Calculated properties

We ran ωB97M-V/SMD//B3LYP-D4 on the aqueous cleavage of the Si-O bond of Si(CH2OH)(OH)2-OSiH3 (a cluster model of a low-k film or a silane's monolayer) by H3PO4 (3 additional explicit water molecules, 1 M etchant, associative mechanism) (remark: this method missed its lab check) and found that its relative electronic energy of the pre-reactive complex (separated reactants set to zero) is -62.9 kJ mol⁻¹, its relative electronic energy of TS1 (Si–O bond forming, separated reactants = 0) is -27.7 kJ mol⁻¹, its electronic energy change from the separated reactants to the first intermediate (adduct) is -34.1 kJ mol⁻¹, its TS2 electronic energy (H transfer, vs. free reactants) is -12.3 kJ mol⁻¹, its electronic energy of the second intermediate (adduct) relative to the isolated reactants is -22.8 kJ mol⁻¹ and its electronic energy of TS3 (Si-O bond cleavage) relative to the separated reactants is -14.5 kJ mol⁻¹.